Formula  Theory  Remark  Result
H at an interstitial site in amorphous Ga-Sn oxide (Ga:Sn = 1:1 at. ratio)  HISS  a learned potential made the glass; not checked against measurements; leaves out levels buried in the valence band; some of its traps are shallow in r2SCAN, and may ionise in a larger cell  σ over sites of the occupied KS defect-level energy (q = -1, OH beside two trapped electrons) 0.53 eV
H at an interstitial site in amorphous In-Sn oxide (In:Sn = 9:1 at. ratio)  HSE06 (relaxed in HSE06)  a learned potential made the glass; not checked against measurements; leaves out levels buried in the valence band; some of its traps are shallow in r2SCAN, and may ionise in a larger cell  σ over sites of the occupied KS defect-level energy (q = -1, OH beside two trapped electrons) 0.35 eV
H at an O vacancy site in amorphous In W oxide with In and W in the atomic ratio 5:1  HSE06 (relaxed in HSE06)  a learned potential made the glass; not checked against measurements; leaves out levels buried in the valence band; some of its traps are shallow in r2SCAN, and may ionise in a larger cell  inter-site standard deviation of the occupied defect-state Kohn-Sham eigenvalue, charge -1 0.33 eV
H at an O vacancy site in amorphous In Y oxide with In and Y in the atomic ratio 5:1  HISS  a learned potential made the glass; not checked against measurements; leaves out levels buried in the valence band; some of its traps are shallow in r2SCAN, and may ionise in a larger cell  inter-site standard deviation of the occupied defect-state Kohn-Sham eigenvalue, charge -1 0.34 eV
H at an O vacancy site in amorphous In Sc oxide with In and Sc in the atomic ratio 5:1  HSE06 hybrid DFT  a learned potential made the glass; not checked against measurements; leaves out levels buried in the valence band; some of its traps are shallow in r2SCAN, and may ionise in a larger cell  inter-site standard deviation of the occupied defect-state Kohn-Sham eigenvalue, charge -1 0.34 eV
O-site vacancy in 5:1 In:Si amorphous oxide (cation atomic ratio)  HISS  a learned potential made the glass; leaves out levels buried in the valence band; some of its traps are shallow in r2SCAN, and may ionise in a larger cell  inter-site standard deviation of the occupied defect-state Kohn-Sham eigenvalue, charge 0 0.61 eV